DFT results

α-GeSe (Pnma), -2% biaxial strain in the (100) plane by DFT-LDA → energy relative to the unstrained cell 6.167 meV/atom, mean in-plane stress, positive in tension -2.330 GPa
Au2Pb (Fd-3m), -1.6% biaxial strain in the (001) plane by EAM (force field) → energy relative to the unstrained cell 3.235 meV/atom, mean in-plane stress, positive in tension -1.563 GPa
Pb2SO5 (No. 12), +1% biaxial strain in the (001) plane by GGA-PBE → energy relative to the unstrained cell 0.602 meV/atom, mean in-plane stress, positive in tension 0.691 GPa
CoNiCu (C2), -4.5% biaxial strain in the (010) plane, other dimensions held by MACE-MPA-0 (machine-learned potential) → energy relative to the unstrained cell 71.70 meV/atom, mean in-plane stress, positive in tension -26.01 GPa
MnRuP2 (P21/m), -4.5% biaxial strain in the (100) plane, other dimensions held by PET-MAD-S 1.6 (machine-learned potential) → energy relative to the unstrained cell 79.81 meV/atom, mean in-plane stress, positive in tension -26.59 GPa
NbMoCN (No. 160), -3% biaxial strain in the (0001) plane by PET-OMat-S (machine-learned potential) → energy relative to the unstrained cell 29.80 meV/atom, mean in-plane stress, positive in tension -15.14 GPa
GeSi2 (Cm), +1.6% uniaxial strain along [010] by GGA-PBE → energy relative to the unstrained cell 2.280 meV/atom, uniaxial stress, positive in tension 1.972 GPa
In2SbBi (No. 160), +1.6% biaxial strain in the (0001) plane by DFT-LDA → energy relative to the unstrained cell 3.762 meV/atom, mean in-plane stress, positive in tension 1.252 GPa
TaMo (No. 166), +4.5% biaxial strain in the (0001) plane by PET-OMAD-S (machine-learned potential) → energy relative to the unstrained cell 54.74 meV/atom, mean in-plane stress, positive in tension 12.57 GPa
Ta2WCo9 (R3m), +1.5% uniaxial strain along [0001], other dimensions held by MACE-MPA-0 (machine-learned potential) → energy relative to the unstrained cell 3.399 meV/atom, uniaxial stress, positive in tension 5.930 GPa
W2Si3C5 (No. 119), -2% biaxial strain in the (001) plane by r²SCAN (remark: doubtful) → energy relative to the unstrained cell 11.59 meV/atom
BaSrZrTiO6 (No. 216), -1% biaxial strain in the (001) plane by GGA-PBE → energy relative to the unstrained cell 2.940 meV/atom, mean in-plane stress, positive in tension -3.524 GPa